Calculations on interstitial F near the interface of amorphous Al2O3 on amorphous InGaZnO4 (6.3 Å into the amorphous InGaZnO4 from interface 2, bonded to 2 In at charge +1, bonded to 2 In + 1 Zn at charge -1) with TASK (remark: one site in one model; shallow levels aren't counted; includes a wider rearrangement of the stack; the defect moves or rebonds away from this site; its depth differs with its charge) yield a q(E_F = E_VBM), a-InGaZnO4 of 1 e and a q(E_F = E_CBM), a-InGaZnO4 of -1 e.